DFT results

At the r2SCAN meta-GGA level, La2PtZn (Amm2) shows a reflectance (450 nm) of 40 %, a reflectance (550 nm) of 51 %, a reflectance (633 nm) of 61 % and a reflectance (650 nm) of 62 %. According to r2SCAN meta-GGA, SnRu<sub>2</sub>Sc (P4/mmm, #123) has a reflectance (450 nm) of 44 %, a reflectance (550 nm) of 43 %, a reflectance (633 nm) of 42 % and a reflectance (650 nm) of 41 %. At the r2SCAN+rVV10 level, Sn<sub>2</sub>Ba<sub>2</sub>Sb<sub>2</sub>P (C2/m, #12) shows a reflectance (450 nm) of 50 %, a reflectance (550 nm) of 41 %, a reflectance (633 nm) of 41 % and a reflectance (650 nm) of 41 %. According to r2SCAN meta-GGA, CuPtBa (P-6m2, #187) has a reflectance (450 nm) of 44 %, a reflectance (550 nm) of 44 %, a reflectance (633 nm) of 39 % and a reflectance (650 nm) of 39 %.